Computed values

Task: estimate the DFT (PBEsol) result for the band of the antisymmetric Hf-Cl stretch of Cl bonded to Hf (mixed with the torsion of OH bonded to Si; one mode per cell) at the reacting site before the step O-HfCl3* + H2 → O-HfHCl2* + HCl (earlier: HfCl4 binds at O-H and loses Cl as HCl) on α-cristobalite SiO2(101) slab bearing 4.9 single silanols (≡Si-OH) per square nanometer of surface (slab model with a cell area of 1.6 nm²) (remark: such values missed their lab check in r2SCAN+rVV10; less sure, as it couples to atoms that were held).
Answer: band position (harmonic approximation) 368 cm^-1

Task: estimate the rev-vdW-DF2 result for the band of the Ge-Si stretch of SiH3 bonded to Ge (one mode per cell) at the reacting site after the step SiH4(g) → SiH3* + H* (at neighbouring atoms of two dimers in one row (bare Si and bare Ge)) on bare Si(001)-2×1 (slab model with a cell area of 2.4 nm²) (remark: the product may have lower forms).
Answer: band position (harmonic approximation) 337 cm^-1

Q: What does RPBE at r²SCAN's lattice give for a complex of a C dopant on an As site and an As vacancy in GaAs (charge +2, Cs symmetry, local vibrational mode: the 3rd highest of 3, mainly a stretch of Ga-C)?
A: The ω_harm (64-site cell, 1 k-point) is 500 cm^-1.

Q: What does r2SCAN meta-GGA give for a complex of a N dopant on a S site and a Ti dopant on a Mo site in 2H-MoS2 (2H polytype, at the measured lattice, charge -1, Cs symmetry, local vibrational mode: the 5th highest of 5, mostly of atoms other than the defect's N, in a phonon gap) (remark: its lab check passed, but had no case like this)?
A: The harmonic wavenumber ν̃ is 264 cm^-1 and the harmonic wavenumber (³⁴S in place of ³²S at a nearby S) is 261 cm-1.

Task: estimate the r²SCAN+rVV10 result for the band of the antisymmetric Ru-O stretch of O bonded to four Ru (the lower in wavenumber of 2 such; one mode per cell) at the reacting site after the step RuCp2 → Ru(C5H5)* + C5H5* on Ru(0001), with a quarter layer of O in hcp hollows (2×2) (1.0 nm² cell) (remark: such values missed their lab check in r2SCAN+rVV10; the product may have lower forms).
Answer: band position (harmonic approximation) 403 cm^-1 and vibrational wavenumber in the harmonic approximation with hydrogen exchanged for deuterium 402 cm^-1

Q: What does rev-vdW-DF2 give for the band of the Ir-O stretch of O bonded to C and Ir (one mode per cell) at the reacting site before the step OMe* + H* → MeOH (earlier: MeOH dissociates at a bond to H) on bare Ir(111) (1.0 nm² cell) (remark: such values missed their lab check in r2SCAN+rVV10)?
A: The band position (harmonic approximation) is 488 cm^-1.

Q: What does r2SCAN meta-GGA give for a complex of a Hf dopant on a La site and a Si dopant on a La site in hexagonal La2O3 [P-3m1, No. 164] (charge +2, at a 4-fold site of O, C1 but nearly Cs symmetry, local vibrational mode: the highest of 4 found about its light atoms, mainly a stretch of O-Si) (remark: its lab check passed, but had no case like this)?
A: The harmonic wavenumber ν̃ is 883 cm^-1, the harmonic LVM frequency ω with ³⁰Si instead of ²⁸Si as the defect Si atom is 869 cm^-1 and the harmonic LVM frequency with one ¹⁶O located 1.64 Å from the defect Si replaced by ¹⁸O is 863 cm^-1.

Q: What does DFT (PBEsol) give for the band of the O-H stretch of OH bonded to Ga (one mode per cell) at the reacting site after the step O-H* + O-AlMe2* → (O)2AlMe* + CH4 (earlier: AlMe3 monomer binds at O-H and loses Me as CH4) on amorphous InGaZnO4 with 6.9 OH/nm² (slab model with a cell area of 1.2 nm²) (remark: such values missed their lab check in r2SCAN+rVV10; one small patch, and a learned potential made the glass; another conformer than in r2SCAN+rVV10; the product may have lower forms)?
A: The band position (harmonic approximation) is 3711 cm^-1.

Q: What does rev-vdW-DF2 give for the band of the O-H stretch of hydrogen-bonded OH bonded to two Hf (2 modes per cell) at the reacting site before the step O-H* + Si(nPr)Cl3 → O-Si(nPr)Cl2* + HCl on hydroxylated monoclinic HfO2(-111), with 2.3 terminal OH and 2.3 bridging OH per nm² (1.3 nm² cell) (remark: such values missed their lab check in r2SCAN+rVV10)?
A: The mean harmonic wavenumber weighted by IR intensity is 2947 cm^-1.

Q: What does r²SCAN+rVV10 give for the band of the symmetric Si-C stretch of CH3 bonded to Si (mixed with the symmetric Si-N stretch of NH bonded to two Si; 2 modes per cell) at the reacting site after the step N-H* + SiMe3(NMe2) → N-SiMe2(NMe2)* + CH4 on β-Si3N4(0001) with 6.0 NH2/nm² and 6.0 NH/nm² (slab model with a cell area of 1.5 nm²) (remark: such values missed their lab check in r2SCAN+rVV10; the product may have lower forms)?
A: The mean harmonic wavenumber weighted by IR intensity is 692 cm^-1.

Task: estimate the DFT (PBEsol) result for the band of the bend of OH bonded to Al (the lower in wavenumber of 2 such; one mode per cell) at the reacting site after the step O-H* + MoO2Cl2 → O-MoO2Cl* + HCl on AlN(10-10) passivated with one OH group on every outermost Al and one H atom on every outermost N (slab model with a cell area of 0.9 nm²) (remark: the product may have lower forms).
Answer: band position (harmonic approximation) 683 cm^-1

Task: estimate the rev-vdW-DF2 result for the band of the bend of CH bonded to two C and Co (mixed with the skeletal bend at CH bonded to two C and Co; the 6th highest in wavenumber of 6 such; 5 modes per cell) at the reacting site after the step CoCp(CO)2 → Co(C5H5)(CO)* + CO* on bare Rh(111) (1.0 nm² cell) (remark: such values missed their lab check in r2SCAN+rVV10; the product may have lower forms).
Answer: mean harmonic wavenumber weighted by IR intensity 820 cm^-1

Q: What does r2SCAN meta-GGA give for Li on Mg's site next to N on O's site in MgO [Fm-3m] (charge +3, Cs symmetry, local vibrational mode: the 2nd highest of 3, an asymmetric O-N-O stretch) (remark: its lab check passed, but had no case like this)?
A: The harmonic wavenumber ν̃ is 869 cm^-1, the harmonic vibrational frequency with the defect's ¹⁴N replaced by ¹⁵N is 854 cm^-1 and the ω_harm (⁶Li substituted for ⁷Li at the defect Li) is 871 cm^-1.

Q: What does PBEsol at r²SCAN's lattice give for a Si dopant on a Ga site in CuAu-I ordered InGaAs2 [P-4m2, No. 115] (In and Ga in alternate (001) planes (the real alloy is mostly random), charge +1, D2d symmetry, local vibrational mode: the 2nd highest of 2)?
A: The ω_harm (64-site cell, 1 k-point) is 338 cm^-1.

Q: What does rev-vdW-DF2 give for the band of the C-C stretch of CH bonded to two C and Ru (the lower in wavenumber of 2 such; one mode per cell) at the reacting site after the step RuCp2 → Ru(C5H5)* + C5H5* on bare Cu(111) (0.9 nm² cell) (remark: such values missed their lab check in r2SCAN+rVV10; the product may have lower forms)?
A: The band position (harmonic approximation) is 1094 cm^-1.

Task: estimate the HSE06 at r²SCAN's lattice result for a complex of a Be dopant on an In site and a Mg dopant on an In site in InP (charge 0, Cs symmetry, local vibrational mode: the highest of 11 found about its light atoms) (remark: the defect has a further local mode, which wasn't calculated; further local modes may be missing).
Answer: ω_harm (64-site cell, 1 k-point) 566 cm^-1

Q: What does HSE06 at r²SCAN's lattice give for a complex of a C dopant on an O site and a C dopant on an O site in HfZrO4 [Pc, No. 7] (polar orthorhombic phase, Hf and Zr in alternate (001) planes, charge +4, at a 4-fold site of O, C1 symmetry, local vibrational mode: the 3rd highest of 4) (remark: its lab check passed, but had no case like this; the structure may be metastable in r2SCAN)?
A: The harmonic wavenumber ν̃ is 980 cm^-1.

Q: What does RPBE at r²SCAN's lattice give for a complex of substitutional Al and substitutional B in diamond (C) (charge +1, nearly C3v symmetry, local vibrational mode: the highest of 2)?
A: The harmonic wavenumber ν̃ is 1363 cm^-1.

Q: What does HSE06 at r²SCAN's lattice give for interstitial C in 3C-SiC [F-43m] (3C polytype, charge +2, D2d symmetry, local vibrational mode: the 2nd highest of 2, an asymmetric Si-C-Si stretch, degenerate, in a phonon gap) (remark: its lab check passed, but had no case like this)?
A: The harmonic wavenumber ν̃ is 700 cm^-1.

Q: What does DFT (PBEsol) give for the band of the O-H stretch of OH bonded to Al and Hf (one mode per cell) at the reacting site after the step O-H* + HfCl4 → O-HfCl3* + HCl on amorphous Al2O3 with 7.2 OH per nm² (1.1 nm² cell) (remark: such values missed their lab check in r2SCAN+rVV10; one small patch, and a learned potential made the glass; other bonds also changed, which the equation doesn't show; the product may have lower forms)?
A: The band position (harmonic approximation) is 3731 cm^-1.

Q: What does r2SCAN meta-GGA give for a complex of an Al dopant on a Ga site and interstitial Be in GaN (charge +2, Cs symmetry, local vibrational mode: the 3rd highest of 10 found about its light atoms) (remark: further local modes may be missing)?
A: The harmonic wavenumber ν̃ is 788 cm^-1 and the harmonic vibrational frequency with one ¹⁴N atom 1.83 Å from the defect's Al replaced by ¹⁵N is 778 cm^-1.

Q: What does RPBE at r²SCAN's lattice give for a complex of an Al dopant on a Zn site and a Zn vacancy in ZnSe (charge -1, Cs symmetry, local vibrational mode: the 3rd highest of 3)?
A: The ω_harm (64-site cell, 1 k-point) is 331 cm^-1.

Q: What does DFT (PBEsol) give for the band of the rock of BH2 bonded to two Ge (mixed with the bend of GeH bonded to B and two Ge; one mode per cell) at the reacting site after the step BH3(g) → BH2* + H* (at the two atoms of one dimer (bare Ge and bare Ge)) on bare Ge(001)-2×1 (slab model with a cell area of 2.6 nm²) (remark: other bonds also changed, which the equation doesn't show; the product may have lower forms)?
A: The band position (harmonic approximation) is 541 cm^-1.

Q: What does r²SCAN+rVV10 give for the band of the O-H stretch of OH bonded to two Zr (4 modes per cell) at the reacting site before the step O-H* + HfCl4 → O-HfCl3* + HCl on ZrO2(001) (monoclinic, hydroxylated, 7.5 bridging OH/nm²) (slab model with a cell area of 1.1 nm²) (remark: such values missed their lab check in r2SCAN+rVV10)?
A: The mean harmonic wavenumber weighted by IR intensity is 3812 cm^-1, the anharmonicity-corrected wavenumber (Morse model) is 3626 cm^-1 and the vibrational wavenumber in the harmonic approximation with hydrogen exchanged for deuterium is 2774 cm^-1.